Computed values

## Hf4O10Te (space group P2_1, monoclinic)
r2SCAN results
⟨γ⟩_Wulff: 0.69 J m⁻²
percentage of total facet area from the dominant form in the equilibrium morphology: 57 %
flatness of the equilibrium crystal habit: 2.96

## Cs12Br13 (space group P2/m, monoclinic)
r2SCAN+rVV10 results
⟨γ⟩_Wulff: 0.17 J m⁻²
percentage of total facet area from the dominant form in the equilibrium morphology: 50 %
flatness of the equilibrium crystal habit: 2.14
elongation of the equilibrium crystal habit: 1.04
particle sphericity from the Wulff construction: 0.82
E_f of a 5 nm nanoparticle: -1.898 eV/atom

## CrBiPbO4 (space group P4_2/m, tetragonal)
r2SCAN results
⟨γ⟩_Wulff: 0.72 J m⁻²
percentage of total facet area from the dominant form in the equilibrium morphology: 31 %
flatness of the equilibrium crystal habit: 1
elongation of the equilibrium crystal habit: 1.08
particle sphericity from the Wulff construction: 0.95
E_f of a 5 nm nanoparticle: -1.589 eV/atom

## Mo13As2 (space group I4/mmm, tetragonal)
r2SCAN results
⟨γ⟩_Wulff: 0.48 J m⁻²
percentage of total facet area from the dominant form in the equilibrium morphology: 86 %
flatness of the equilibrium crystal habit: 12.43
elongation of the equilibrium crystal habit: 1